Si(111) capped by a monolayer of H, one on each topmost Si, etch step (*Si)GeH3 + HF(g) → *SiH + GeH3F(g) (HF breaking the last Ge-Si back bond), in-plane supercell area: 1.15 nm2 by ωB97M-V//r2SCAN+rVV10 (remark: r2SCAN+rVV10 missed its lab check on barriers) -> E_a from the adsorbed state 2.07 eV, transition state energy with respect to the separated reactants 1.94 eV, reverse barrier from the adsorbed products 2.10 eV